crystal  case  theory  remark  result
Si(100)-2×1 with the dangling bond of every dimer atom saturated by one H  etch step F2(g) → F (on a further Si and a further Si) + F (on the site's own Si), with the surface's Si-Si parted (the first reaction of F2 near the Si-Si dimer bond of (*Si)2(*SiH)SiH; biaxially strained by +2%), 1.23 nm² surface cell  RPBE//r2SCAN+rVV10  not checked against measurements  energy of reaction (infinitely separated reactants to product) -5.05 eV
the reaction Ni(CH3NC(CH3)NCH2)* → Ni* + CH3NC(CH3)NCH2* on Al-terminated Ni2Al3(10-11)  -  r2SCAN+rVV10//rev-vdW-DF2  this method puts whole depositions too far uphill  ΔE_rxn (species adsorbed separately) -0.12 eV
dissociation of adsorbed CH₃CO into adsorbed CH₂CO and H on the Al/Ru-terminated RuAl(110) surface  -  optB88-vdW//rev-vdW-DF2  not checked against measurements  ΔE_rxn (species adsorbed separately) 0.10 eV
otherwise clean GaN(10-10) surface  reaction OH* + H* → O* + H2(g) (elimination from an adsorbed fragment; the group's H leaves with the other site's H, and its O atom bonds to that site) at two bonded surface atoms (Ga-OH and N-H), 1.32 nm² surface cell  rev-vdW-DF2//r2SCAN+rVV10  not checked against measurements  E_rxn to fully separated products 4.24 eV; ΔE_rxn (adsorbed products, before desorption) 4.09 eV; energy required to desorb the gaseous product 0.15 eV